DFT results

Compound  Symmetry  Functional  Result
BeCdSe2  Pmn21  DFT (PBEsol)  shear modulus (Hill average) 27.60 GPa; Young's modulus (Hill average) 71.97 GPa; Poisson's ratio (Hill average) 0.304; longitudinal speed of sound in a polycrystal 4.285 km/s; transverse speed of sound in a polycrystal 2.275 km/s
Pt3Pd2Cu  P-3m1  PET-OMAD-S (machine-learned potential)  shear modulus (Hill average) 60.29 GPa; Young's modulus (Hill average) 166.2 GPa; elastic constant C11 349.2 GPa; elastic constant C12 181.9 GPa; elastic constant C13 164.9 GPa; elastic constant C33 327.4 GPa